{"compound": "In3AsSb2", "space_group": "Imm2", "system": "(010) surface plane, 20.3 Å thick", "method": "PBE+D4", "remark": "doubtful: it includes the strain energy of another functional's geometry", "specific surface energy [J m⁻²]": 0.5}
{"compound": "rock-salt caesium chloride", "space_group": "Fm-3m", "system": "(001) surface plane, 10.6 Å thick", "method": "PW91", "remark": "doubtful: it includes the strain energy of another functional's geometry", "specific surface energy [J m⁻²]": 0.1}
{"compound": "ZrSiC2", "space_group": "P6_3mc", "system": "(11-20) surface plane, 8.3 Å thick", "method": "optB88-vdW", "remark": "doubtful: it includes the strain energy of another functional's geometry", "specific surface energy [J m⁻²]": 1.4}
{"compound": "ZrCo2Si2", "space_group": "I4/mmm", "system": "(100) surface plane, 3.7 Å thick", "method": "DFT (PBE)", "remark": "doubtful: it includes the strain energy of another functional's geometry", "specific surface energy [J m⁻²]": 2.5}
{"compound": "PdSe2", "space_group": "Pa-3", "system": "(001) surface, 6.2 Å film", "method": "PET-OMat-S (machine-learned potential)", "specific surface energy [J m⁻²]": 0.2}
{"compound": "rock-salt titanium(III) nitride", "space_group": "Fm-3m", "system": "(001) surface plane, 8.4 Å thick", "method": "MACE-MPA-0 (machine-learned potential)", "specific surface energy [J m⁻²]": 1.2}
{"compound": "alpha-gallium sesquioxide", "space_group": "R-3c", "system": "(0001) surface plane, 4.5 Å thick", "method": "PBEsol+D3", "remark": "doubtful: it includes the strain energy of another functional's geometry", "specific surface energy [J m⁻²]": 1.8}
{"compound": "TaTiRu2", "space_group": "P4/mmm", "system": "(110) surface, 8.8 Å film", "method": "DFT (PBEsol)", "remark": "doubtful: it includes the strain energy of another functional's geometry", "specific surface energy [J m⁻²]": 2.6}
{"compound": "VGaC2", "space_group": "P6_3mc", "system": "(10-10) surface plane, 5.7 Å thick", "method": "MACE-MPA-0 (machine-learned potential)", "specific surface energy [J m⁻²]": 1.1}
{"compound": "ReTaS2Te2", "space_group": "Imm2", "system": "(110) surface plane, 5.1 Å thick", "method": "DFT (PBEsol)", "specific surface energy [J m⁻²]": 0.6}
{"compound": "Ti3CN2", "space_group": "P21/m", "system": "(100) surface, 10.5 Å film", "method": "DFT (PBE)", "specific surface energy [J m⁻²]": 2.9}
{"compound": "IrWO4", "space_group": "Cmmm", "system": "(010) surface plane, 10.0 Å thick", "method": "SevenNet-l3i5 (machine-learned potential)", "specific surface energy [J m⁻²]": 0.9}
{"compound": "MnLi2O2F", "space_group": "Cc", "system": "(010) surface plane, 13.1 Å thick", "method": "MACE-MPA-0 (machine-learned potential)", "specific surface energy [J m⁻²]": 1.0}
{"compound": "Sc2InAl2N5", "space_group": "C2/m", "system": "(110) surface, 8.8 Å film", "method": "PET-OMAD-S (machine-learned potential)", "specific surface energy [J m⁻²]": 2.3}
{"compound": "Al2NiCo", "space_group": "P4/mmm", "system": "(110) surface plane, 8.0 Å thick", "method": "RPBE", "remark": "doubtful: it includes the strain energy of another functional's geometry", "specific surface energy [J m⁻²]": 1.6}
{"compound": "Cs2GeCl6 (caesium hexachlorogermanate)", "space_group": "Fm-3m", "system": "(111) surface plane, 5.9 Å thick", "method": "revPBE", "remark": "doubtful: it includes the strain energy of another functional's geometry", "specific surface energy [J m⁻²]": 0.0}
{"compound": "MgPbO2", "space_group": "P4/nmm", "system": "(100) surface plane, 9.6 Å thick", "method": "LAK", "remark": "doubtful: it includes the strain energy of another functional's geometry", "specific surface energy [J m⁻²]": 0.6}
{"compound": "NbTaN2", "space_group": "Imm2", "system": "(100) surface plane, 8.9 Å thick", "method": "DFT (PBE)", "specific surface energy [J m⁻²]": 3.0}
{"compound": "α-GeTe", "space_group": "R3m", "system": "(11-20) surface, 6.3 Å film", "method": "DFT (PBEsol)", "remark": "doubtful: it includes the strain energy of another functional's geometry", "specific surface energy [J m⁻²]": 0.4}
{"compound": "Sb4SeTe5", "space_group": "C2/m", "system": "(010) surface plane, 6.3 Å thick", "method": "DFT (PBE)", "remark": "doubtful: it includes the strain energy of another functional's geometry", "specific surface energy [J m⁻²]": 0.5}
{"compound": "δ-tungsten mononitride", "space_group": "P-6m2", "system": "(11-20) surface plane, 8.6 Å thick", "method": "r2SCAN meta-GGA", "remark": "doubtful: it includes the strain energy of another functional's geometry", "specific surface energy [J m⁻²]": 1.8}
{"compound": "Te (tellurium)", "space_group": "Pm-3m", "system": "(111) surface plane, 7.3 Å thick", "method": "MACE-MPA-0 (machine-learned potential)", "specific surface energy [J m⁻²]": 0.3}
{"compound": "AlInN2", "space_group": "I-42d", "system": "(110) surface plane, 10.0 Å thick", "method": "r2SCAN meta-GGA", "remark": "doubtful: it includes the strain energy of another functional's geometry", "specific surface energy [J m⁻²]": 2.0}
{"compound": "AlScN2", "space_group": "I4_1/amd", "system": "(001) surface plane, 8.4 Å thick", "method": "LAK", "remark": "doubtful: it includes the strain energy of another functional's geometry", "specific surface energy [J m⁻²]": 1.4}